Computed values

Task: estimate the hybrid DFT (HSE06) result for a neutral Cd vacancy (V$_\text{Cd}$) (site 5 of 5) in Cd$_5$Se$_4$Te$_2$Zn (Cm) (relative to the pure elements, supercell of 36 atoms) (remark: doubtful: it includes the strain energy of another functional's geometry).
Answer: energy of formation 3.95 eV

Q: What does DFT (r2SCAN) give for AsO$_6$PbPt (P312)?
A: The lattice constant a is 5.095 angstrom and the c-axis lattice parameter is 5.040 angstrom.

Q: What does DFT (r2SCAN) give for a (11-20)-oriented PtRu surface (P-6m2) (5.5 Å thick film)?
A: The surface energy is 2.48 J/m^2.

Q: What does PBEsol+DMFT give for a (100)-oriented Ni$_3$Rh surface (I4/mmm) (5.3 Å thick film)?
A: The largest paramagnetic-state d-shell local moment at long times is 0.575 μ_B, the largest instantaneous d-electron local moment is 1.241 μ_B and the quasiparticle mass enhancement is 2.317.

Task: estimate the hybrid DFT (HSE06) result for the (11-20) surface of CoNi5 (P-6m2) (7.3 Å film).
Answer: computed E$_g$ 0.00 eV

Q: What does DFT-LDA give for a Ge atom occupying an Al lattice site (Ge$_\text{Al}$) (next to 3 P and 1 Sb) in Al$_2$Ga$_2$P$_3$Sb (P3m1) (x_Ge = 12.5%) (remark: doubtful: the moment doesn't fit the electron count, so bands are partly filled on this k-mesh)?
A: The total spin moment m$_s$ of the cell is 0.510 μ_B and the highest spin moment of any atom is 0.078 μ_B.

Task: estimate the MACE-MPA-0 (machine-learned potential) result for Pd$_3$Pt$_4$Ru (I4/mmm).
Answer: bulk modulus 221 GPa

Task: estimate the DFT (r2SCAN) result for BiInRh (F-43m).
Answer: lattice constant a 6.491 angstrom

Q: What does BEEF-vdW give for a (010)-oriented AlO$_4$W surface (P2$_1$/c) (9.0 Å thick film) (remark: doubtful: it includes the strain energy of another functional's geometry)?
A: The surface energy is 0.96 J/m^2.

Q: What does hybrid DFT (HSE06) give for BrFRb (Fmmm)?
A: The computed E$_g$ is 3.69 eV.

Task: estimate the hybrid DFT (HSE06) result for AgCu2 (Fd-3m).
Answer: DOS within ~0.4 eV of E$_F$ 0.232 states/eV per atom

Q: What does DFT (r2SCAN) give for GaRu$_3$Ti$_2$ (P-3m1)?
A: The lattice constant a is 4.307 angstrom and the c-axis lattice parameter is 10.50 angstrom.

Task: estimate the r2SCAN+rVV10 result for a neutral S vacancy (site 4 of 4) in Sn5S4Se6 (P3m1) (45-atom cell, from the pure elements).
Answer: energy of formation 1.67 eV

Task: estimate the BEEF-vdW result for a neutral Ta vacancy (V$_\text{Ta}$) in Mo$_2$TaTi (P4/mmm) (32-atom supercell).
Answer: DOS within ~0.4 eV of E$_F$ 1.058 states/eV per atom

Q: What does DFT (r2SCAN) give for AgGeSc (P-62m)?
A: The DOS within ~0.4 eV of E$_F$ is 0.205 states/eV per atom.

Q: What does DFT (r2SCAN) give for a Cd atom occupying a Mn lattice site (Cd$_\text{Mn}$) in MnN$_3$Sr$_3$ (Cmcm) (site fraction 1/4)?
A: The computed energy of the lowest unoccupied state relative to the highest occupied state is 0.016 eV.

Task: estimate the DFT (r2SCAN) result for a (110)-oriented AlY$_2$Zn surface (Fm-3m) (5.0 Å thick film).
Answer: workfunction 3.39 eV

Task: estimate the DFT (r2SCAN) result for a Sr atom occupying an Y lattice site (Sr$_\text{Y}$) (site 3 of 3) in Ag$_4$MgY$_3$ (P4/mmm) (site fraction 1/12).
Answer: substitutional energy 0.52 eV

Q: What does HISS give for a (100)-oriented Ti$_5$WZn$_2$ surface (I4/mmm) (4.5 Å thick film) (remark: doubtful: it includes the strain energy of another functional's geometry)?
A: The surface energy is 2.25 J/m^2.

Task: estimate the r2SCAN+D3(BJ)-ATM result for a (010)-oriented AgAl$_2$MgSr surface (Imm2) (9.0 Å thick film).
Answer: surface energy 1.04 J/m^2

Task: estimate the rigid-ion Morse (force field) result for GeO$_5$Sc$_2$ (I4$_1$/amd).
Answer: elastic tensor component C$_{44}$ 88.05 GPa, Γ-point frequency of the computational cell's topmost phonon branch 983.9 cm-1, ν$_{VRH}$ 0.291, v$_L$ (polycrystal) 8.689 km s⁻¹, transverse wave speed c$_T$ in a polycrystalline solid 4.714 km s⁻¹ and θ$_D$ from elastic constants 663.0 K

Task: estimate the hybrid DFT (HSE06) result for a (010)-oriented Cd$_4$SeTe$_4$Zn surface (Cm) (4.5 Å thick film).
Answer: surface energy 0.19 J/m^2

Task: estimate the DFT (r2SCAN) result for a (010)-oriented GeNb$_2$Ni$_2$Si surface (Pmc2$_1$) (14.2 Å thick film).
Answer: workfunction 4.14 eV

Q: What does DFT (PBEsol) give for a (110)-oriented AgPdSc surface (I4mm) (9.7 Å thick film)?
A: The computed E$_g$ is 0.00 eV.

Q: What does r2SCAN+SOC give for an isolated sheet of TaTe$_8$Zr$_3$ (R-3m) (number of layers: 1) (remark: doubtful: it includes the strain energy of another functional's geometry)?
A: The formation energy from the elements is -0.85 eV atom⁻¹.

Q: What does DFT (r2SCAN) give for Ta6Nb (R-3)?
A: The DOS within ~0.4 eV of E$_F$ is 1.297 states/eV per atom.

Q: What does DFT (PBEsol) give for a neutral O vacancy (V$_\text{O}$) (next to 1 Fe and 1 Zr) in Fe$_2$O$_9$Sr$_3$Zr (P-3m1) (45-atom supercell)?
A: The DOS within ~0.4 eV of E$_F$ is 0.281 states/eV per atom, the spin polarization near the Fermi level is -36.00 %, the total spin moment m$_s$ of the cell is 19.14 μ_B and the highest spin moment of any atom is 2.911 μ_B.

Task: estimate the WC result for a (100)-oriented ClI$_4$Rb$_5$ surface (Immm) (10.0 Å thick film) (remark: doubtful: it includes the strain energy of another functional's geometry).
Answer: surface energy 0.21 J/m^2

Q: What does PET-OMAD-S (machine-learned potential) give for a (101)-oriented In$_4$Sn surface (P4/nbm) (9.2 Å thick film)?
A: The surface energy is 0.44 J/m^2.

Q: What does HISS give for the (11-20) surface of In4NP3 (P3m1) (10.0 Å film)?
A: The ionization potential (IP) is 5.81 eV.

Q: What does DFT (r2SCAN) give for Au4Cu3Ga (Fmmm)?
A: The average volume per atom is 15.0 A^3/atom.

Task: estimate the DD-r2SCANH result for a neutral O self-interstitial (O$_\text{i}$) in Mg$_2$O$_7$SrTi$_2$ (Imm2) (24-atom supercell).
Answer: computed widest gap in the density of states around E$_F$ 4.664 eV and computed energy of the lowest unoccupied state relative to the highest occupied state 4.664 eV